DFT results

F diffusion into the Si-terminated Mo3Si(110) surface, 3 F adatoms per cell (4.4 per nm²), the least tightly bound one going from its lowest-energy absorbed state up to 2.15 Å deep to the lowest-energy one 2.15–4.3 Å deep, the rest staying on the surface; rev-vdW-DF2 (remark: not checked against measurements); pre-exponential factor at 300 °C: 6.1e+12 s⁻¹